[r2SCAN] FeCuBaYO₅ (space group P4mm, No. 99), +2% uniaxial deformation along [001] (remark: not the ground state): mean density of states in a window of roughly ±0.2 eV centred on E_F = 0.108 states/eV per atom, spin polarisation in the vicinity of the Fermi level = 33.95 %, maximum local spin moment = 3.797 Bohr magnetons, energy relative to the unstrained structure = 1.235 meV/atom, axial stress under uniaxial loading (tensile positive) = 1.478 GPa
[WC] CdSrO₂ (space group P4/mmm, No. 123), lattice fixed to that of SrCuO₂: mean density of states in a window of roughly ±0.2 eV centred on E_F = 0.149 states/eV per atom